First-principles data

r2SCAN meta-GGA predicts that ZnIrCaGe in R3m (remark: metallic, and in good metals electrons carry most of the heat) has a bulk over shear modulus of 2.34, a longitudinal sound speed of 4.09 km/s, a transverse sound speed of 2.14 km/s, a mean sound speed of 2.39 km/s, a Debye temperature of 261 K and a minimum lattice thermal conductivity of 0.63 W/(m K).
r2SCAN meta-GGA gives ZnYGe in P63/mmc (remark: metallic, and in good metals electrons carry most of the heat) a bulk over shear modulus of 1.37, a longitudinal sound speed of 5.26 km/s, a transverse sound speed of 3.20 km/s, a mean sound speed of 3.53 km/s, a Debye temperature of 386 K and a minimum lattice thermal conductivity of 0.87 W/(m K).
r²SCAN+rVV10 gives C12H38B4N2O6 in P-1 a bulk over shear modulus of 2.04, a longitudinal sound speed of 3.96 km/s, a transverse sound speed of 2.15 km/s, a mean sound speed of 2.40 km/s, a Debye temperature of 360 K and a minimum lattice thermal conductivity of 1.2 W/(m K).
r2SCAN meta-GGA predicts that PdCoLaSb2 in P4/nmm (remark: metallic, and in good metals electrons carry most of the heat) has a bulk over shear modulus of 2.56, a longitudinal sound speed of 4.38 km/s, a transverse sound speed of 2.22 km/s, a mean sound speed of 2.49 km/s, a Debye temperature of 268 K and a minimum lattice thermal conductivity of 0.64 W/(m K).
r2SCAN meta-GGA predicts that AlRu4Si3 in I4/mmm (remark: metallic, and in good metals electrons carry most of the heat) has a bulk over shear modulus of 2.14, a longitudinal sound speed of 7.13 km/s, a transverse sound speed of 3.82 km/s, a mean sound speed of 4.27 km/s, a Debye temperature of 548 K and a minimum lattice thermal conductivity of 1.5 W/(m K).
r2SCAN meta-GGA predicts that SnBaN2 in I-42d has a bulk over shear modulus of 2.53, a longitudinal sound speed of 4.60 km/s, a transverse sound speed of 2.34 km/s, a mean sound speed of 2.62 km/s, a Debye temperature of 295 K and a minimum lattice thermal conductivity of 0.74 W/(m K).
r²SCAN+rVV10 predicts that C4H9NO in P21/c has a bulk over shear modulus of 1.85, a longitudinal sound speed of 4.21 km/s, a transverse sound speed of 2.36 km/s, a mean sound speed of 2.63 km/s, a Debye temperature of 392 K and a minimum lattice thermal conductivity of 1.3 W/(m K).
r2SCAN meta-GGA predicts that InNi6Mn in P4/mmm (remark: metallic, and in good metals electrons carry most of the heat) has a bulk over shear modulus of 2.13, a longitudinal sound speed of 5.63 km/s, a transverse sound speed of 3.03 km/s, a mean sound speed of 3.38 km/s, a Debye temperature of 440 K and a minimum lattice thermal conductivity of 1.2 W/(m K).
r²SCAN+rVV10 predicts that InK4Cl5 in C2/m has a bulk over shear modulus of 2.29, a longitudinal sound speed of 3.74 km/s, a transverse sound speed of 1.97 km/s, a mean sound speed of 2.20 km/s, a Debye temperature of 209 K and a minimum lattice thermal conductivity of 0.44 W/(m K).
r²SCAN+rVV10 gives Ta4SrS8 in P-1 (remark: metallic, and in good metals electrons carry most of the heat) a bulk over shear modulus of 1.63, a longitudinal sound speed of 4.16 km/s, a transverse sound speed of 2.42 km/s, a mean sound speed of 2.68 km/s, a Debye temperature of 294 K and a minimum lattice thermal conductivity of 0.68 W/(m K).
r2SCAN meta-GGA predicts that BaGe2O5 in Cmce has a bulk over shear modulus of 1.80, a longitudinal sound speed of 5.67 km/s, a transverse sound speed of 3.20 km/s, a mean sound speed of 3.56 km/s, a Debye temperature of 459 K and a minimum lattice thermal conductivity of 1.3 W/(m K).
r2SCAN meta-GGA predicts that K2ZnH4 in Pnma has a bulk over shear modulus of 1.45, a longitudinal sound speed of 4.11 km/s, a transverse sound speed of 2.46 km/s, a mean sound speed of 2.73 km/s, a Debye temperature of 321 K and a minimum lattice thermal conductivity of 0.79 W/(m K).
r2SCAN meta-GGA predicts that sodium arsenide in Fm-3m has a bulk over shear modulus of 1.77, a longitudinal sound speed of 4.22 km/s, a transverse sound speed of 2.40 km/s, a mean sound speed of 2.66 km/s, a Debye temperature of 283 K and a minimum lattice thermal conductivity of 0.64 W/(m K).
r2SCAN meta-GGA predicts that CuRuF6 in P-1 has a bulk over shear modulus of 1.35, a longitudinal sound speed of 3.76 km/s, a transverse sound speed of 2.30 km/s, a mean sound speed of 2.53 km/s, a Debye temperature of 326 K and a minimum lattice thermal conductivity of 0.87 W/(m K).
r2SCAN meta-GGA gives Cu9Mg2Pr in P63/mmc (remark: metallic, and in good metals electrons carry most of the heat) a bulk over shear modulus of 2.43, a longitudinal sound speed of 4.83 km/s, a transverse sound speed of 2.49 km/s, a mean sound speed of 2.79 km/s, a Debye temperature of 339 K and a minimum lattice thermal conductivity of 0.91 W/(m K).
r2SCAN meta-GGA gives Fe5NiPt4 in Pmmm (remark: metallic, and in good metals electrons carry most of the heat) a bulk over shear modulus of 2.59, a longitudinal sound speed of 4.81 km/s, a transverse sound speed of 2.43 km/s, a mean sound speed of 2.73 km/s, a Debye temperature of 341 K and a minimum lattice thermal conductivity of 0.95 W/(m K).
r2SCAN meta-GGA gives Hf4NbC4 in I4/m (remark: metallic, and in good metals electrons carry most of the heat) a bulk over shear modulus of 1.50, a longitudinal sound speed of 5.88 km/s, a transverse sound speed of 3.49 km/s, a mean sound speed of 3.87 km/s, a Debye temperature of 483 K and a minimum lattice thermal conductivity of 1.3 W/(m K).
r2SCAN meta-GGA gives AlZn3Sr2 in P-6m2 (remark: metallic, and in good metals electrons carry most of the heat) a bulk over shear modulus of 1.91, a longitudinal sound speed of 3.95 km/s, a transverse sound speed of 2.19 km/s, a mean sound speed of 2.44 km/s, a Debye temperature of 247 K and a minimum lattice thermal conductivity of 0.54 W/(m K).
r²SCAN+U predicts that NiZnSi2O6 in C2/c has a bulk over shear modulus of 1.73, a longitudinal sound speed of 6.73 km/s, a transverse sound speed of 3.84 km/s, a mean sound speed of 4.27 km/s, a Debye temperature of 576 K and a minimum lattice thermal conductivity of 1.6 W/(m K).
r2SCAN meta-GGA predicts that SrSnS3 in Pnma has a bulk over shear modulus of 1.89, a longitudinal sound speed of 4.68 km/s, a transverse sound speed of 2.61 km/s, a mean sound speed of 2.90 km/s, a Debye temperature of 304 K and a minimum lattice thermal conductivity of 0.68 W/(m K).
r2SCAN meta-GGA gives Sn3Rh4Sr2Sb in P-4m2 (remark: metallic, and in good metals electrons carry most of the heat) a bulk over shear modulus of 3.22, a longitudinal sound speed of 4.22 km/s, a transverse sound speed of 1.97 km/s, a mean sound speed of 2.22 km/s, a Debye temperature of 236 K and a minimum lattice thermal conductivity of 0.58 W/(m K).
r2SCAN meta-GGA predicts that CuYOTe in P4/nmm has a bulk over shear modulus of 2.62, a longitudinal sound speed of 4.32 km/s, a transverse sound speed of 2.17 km/s, a mean sound speed of 2.44 km/s, a Debye temperature of 274 K and a minimum lattice thermal conductivity of 0.69 W/(m K).
r2SCAN meta-GGA predicts that NdC6N9 in Cmcm has a bulk over shear modulus of 2.09, a longitudinal sound speed of 4.67 km/s, a transverse sound speed of 2.52 km/s, a mean sound speed of 2.81 km/s, a Debye temperature of 343 K and a minimum lattice thermal conductivity of 0.90 W/(m K).
r²SCAN+rVV10 gives In2Se in P-3m1 (remark: metallic, and in good metals electrons carry most of the heat) a bulk over shear modulus of 1.99, a longitudinal sound speed of 3.07 km/s, a transverse sound speed of 1.68 km/s, a mean sound speed of 1.88 km/s, a Debye temperature of 187 K and a minimum lattice thermal conductivity of 0.40 W/(m K).